Simulation summary

| compound | system | theory | remark | result |
|---|---|---|---|---|
| reaction OH* → H* + O* on Al-terminated RuAl(100) precovered with 20.5 O per nm² | simulation cell of 1.07 nm² in the surface plane | harmonic transition-state theory on optB88-vdW//rev-vdW-DF2 | the same calculation in rev-vdW-DF2 missed its lab check on clean surfaces' barriers; the surface itself rearranges; the layer rearranges into a higher form than its reference, and a lower one may exist; an adsorbed state may be short-lived; the layer has a lower arrangement that the search missed; the barrier may be too high, as the path starts above the reactants' lowest state; the saddle has no imaginary mode on a rigid slab; may include a further rebuilding of the surface | log10 of the rate constant of the forward reaction in s⁻¹ at 200 °C -16.1; log10 of the rate constant of the forward reaction in s⁻¹ at 300 °C -10.9; log10 of the rate constant of the forward reaction in s⁻¹ at 400 °C -7.3 |
| reaction Mo(N(CH3)2)* → Mo* + N(CH3)2* on Mo(110) precovered with 10.7 O per nm² | simulation cell of 1.12 nm² in the surface plane | harmonic transition-state theory on rev-vdW-DF2 | this method missed its lab check on clean surfaces' barriers; the layer rearranges into a higher form than its reference, and a lower one may exist; the layer has a lower arrangement that the search missed; the barrier may be too high, as the path starts above the reactants' lowest state | log10 of the rate constant of the forward reaction in s⁻¹ at 200 °C -3.0; log10 of the rate constant of the forward reaction in s⁻¹ at 300 °C -0.2; log10 of the rate constant of the forward reaction in s⁻¹ at 400 °C 1.8 |
| the reaction Si2Cl6* → SiCl2SiCl3* + Cl* on Si-terminated CoSi2(111) | - | harmonic transition-state theory on optB88-vdW//rev-vdW-DF2 | the same calculation in rev-vdW-DF2 missed its lab check on barriers | log10 of the rate constant of the forward reaction in s⁻¹ at 200 °C 2.7; log10 of the rate constant of the forward reaction in s⁻¹ at 300 °C 4.4; log10 of the rate constant of the forward reaction in s⁻¹ at 400 °C 5.6; log10 of the reverse rate coefficient in s⁻¹ per surface site at 300 °C, for unit coverages of the reacting species -2.3; log10 of the fraction of gas-phase collisions with the surface that lead to reaction at 300 °C -7.4 |
| the reaction AlH(CH3)2* → AlH(CH3)* + CH3* on Al-terminated θ-CuAl2(001) precovered with 6.8 CH3 per nm² | 1.46 nm² cell | harmonic transition-state theory on RPBE//rev-vdW-DF2 | the surface itself rearranges; the layer rearranges into a higher form than its reference, and a lower one may exist; the saddle has no imaginary mode on a rigid slab; the reactant is unbound in this method, so this means little | log10 of the rate constant of the forward reaction in s⁻¹ at 200 °C 5.9; log10 of the rate constant of the forward reaction in s⁻¹ at 300 °C 7.0; log10 of the rate constant of the forward reaction in s⁻¹ at 400 °C 7.9 |
| Al(N(CH3)2)I dissociation to Al(N(CH3)2) + I on γ-TiAl(110) (Al-terminated, all species adsorbed) | - | harmonic transition-state theory on r2SCAN+rVV10//rev-vdW-DF2 | the same calculation in rev-vdW-DF2 missed its lab check on barriers; the saddle has no imaginary mode on a rigid slab; the slab's lower magnetic state isn't used | log10 of the rate constant of the forward reaction in s⁻¹ at 200 °C 3.9; log10 of the rate constant of the forward reaction in s⁻¹ at 300 °C 5.4; log10 of the rate constant of the forward reaction in s⁻¹ at 400 °C 6.4; log10 of the reverse rate coefficient in s⁻¹ per surface site at 300 °C, for unit coverages of the reacting species 12.3 |
| reaction SiClCH3* → SiCH3* + Cl* on Ru/Si-terminated CsCl-type RuSi(110) | - | harmonic transition-state theory on optB88-vdW//rev-vdW-DF2 | the same calculation in rev-vdW-DF2 missed its lab check on barriers | log10 of the rate constant of the forward reaction in s⁻¹ at 200 °C 7.2; log10 of the rate constant of the forward reaction in s⁻¹ at 300 °C 8.1; log10 of the rate constant of the forward reaction in s⁻¹ at 400 °C 8.8; log10 of the reverse rate coefficient in s⁻¹ per surface site at 300 °C, for unit coverages of the reacting species 12.0 |
| reaction Ru(C2H5)Cp(CO)2* + O* → Ru(C2H5)Cp(CO)* + CO2* on Ru(10-15) | - | harmonic transition-state theory on RPBE//rev-vdW-DF2 | a lower path, on which other bonds change too, may exist; a much lower path may exist | log10 of the forward rate coefficient in s⁻¹ per surface site at 200 °C, for unit coverages of the reactants -9.7; log10 of the forward rate coefficient in s⁻¹ per surface site at 300 °C, for unit coverages of the reactants -5.6; log10 of the forward rate coefficient in s⁻¹ per surface site at 400 °C, for unit coverages of the reactants -2.8; log10 of the reverse rate coefficient in s⁻¹ per surface site at 300 °C, for unit coverages of the reacting species -12.2 |
| reaction Hdmap* → dmap* + H* on Al/Ni-terminated NiAl(110) | Hdmap: 1-dimethylamino-2-propanol, dmap: 1-dimethylamino-2-propoxide | harmonic transition-state theory on optB88-vdW//rev-vdW-DF2 | the same calculation in rev-vdW-DF2 missed its lab check on barriers | log10 of the rate constant of the forward reaction in s⁻¹ at 200 °C 10.0; log10 of the rate constant of the forward reaction in s⁻¹ at 300 °C 10.3; log10 of the rate constant of the forward reaction in s⁻¹ at 400 °C 10.6; log10 of the reverse rate coefficient in s⁻¹ per surface site at 300 °C, for unit coverages of the reacting species 3.5; log10 of the fraction of gas-phase collisions with the surface that lead to reaction at 300 °C 0.0 |
| SiH3SiH* → SiH3* + SiH* on Si-terminated NiSi2(111) | - | harmonic transition-state theory on rev-vdW-DF2 | this method missed its lab check on barriers | log10 of the rate constant of the forward reaction in s⁻¹ at 200 °C 9.7; log10 of the rate constant of the forward reaction in s⁻¹ at 300 °C 10.2; log10 of the rate constant of the forward reaction in s⁻¹ at 400 °C 10.6; log10 of the reverse rate coefficient in s⁻¹ per surface site at 300 °C, for unit coverages of the reacting species 7.5 |
| SiF3I(ads) → SiF3(ads) + I(ads) on C54-TiSi2(131) (Si/Ti termination, a < b < c) | - | harmonic transition-state theory on r2SCAN+rVV10//rev-vdW-DF2 | the same calculation in rev-vdW-DF2 missed its lab check on barriers | log10 of the rate constant of the forward reaction in s⁻¹ at 200 °C 10.6; log10 of the rate constant of the forward reaction in s⁻¹ at 300 °C 11.0; log10 of the rate constant of the forward reaction in s⁻¹ at 400 °C 11.3; log10 of the reverse rate coefficient in s⁻¹ per surface site at 300 °C, for unit coverages of the reacting species -6.1; log10 of the fraction of gas-phase collisions with the surface that lead to reaction at 300 °C 0.0 |
| splitting of adsorbed SiCl2CH3 into adsorbed SiClCH3 and one chlorine adatom on the silicon-terminated (210) face of TiSi (axis lengths b < c < a) | - | harmonic transition-state theory on optB88-vdW//rev-vdW-DF2 | the same calculation in rev-vdW-DF2 missed its lab check on barriers | log10 of the rate constant of the forward reaction in s⁻¹ at 200 °C 12.0; log10 of the rate constant of the forward reaction in s⁻¹ at 300 °C 12.2; log10 of the rate constant of the forward reaction in s⁻¹ at 400 °C 12.3; log10 of the reverse rate coefficient in s⁻¹ per surface site at 300 °C, for unit coverages of the reacting species 11.6 |
| reaction HiPr-amd* → iPr-amd* + H* on Ni-terminated δ-Ni2Si(100) (axes b < a < c) | HiPr-amd: N,N'-diisopropylacetamidine, iPr-amd: N,N'-diisopropylacetamidinate | harmonic transition-state theory on RPBE//rev-vdW-DF2 | - | log10 of the rate constant of the forward reaction in s⁻¹ at 200 °C 3.6; log10 of the rate constant of the forward reaction in s⁻¹ at 300 °C 5.4; log10 of the rate constant of the forward reaction in s⁻¹ at 400 °C 6.6; log10 of the reverse rate coefficient in s⁻¹ per surface site at 300 °C, for unit coverages of the reacting species 5.6; log10 of the fraction of gas-phase collisions with the surface that lead to reaction at 300 °C -12.9 |